When the band of the antisymmetric deformation of CH3 bonded to C (6 modes per cell) at the reacting site after the step O-HfCl3* + tBuOH → O-HfCl2(OtBu)* + HCl (earlier: HfCl4 binds at O-H and loses Cl as HCl) on α-cristobalite SiO2(101) slab bearing 4.9 single silanols (≡Si-OH) per square nanometer of surface (1.6 nm² cell) is calculated with r²SCAN+rVV10 (remark: such values missed their lab check in r2SCAN+rVV10; the product may have lower forms), the intensity-weighted average harmonic wavenumber is 1495 cm⁻¹ and the ω_harm (D in place of H) is 1071 cm⁻¹.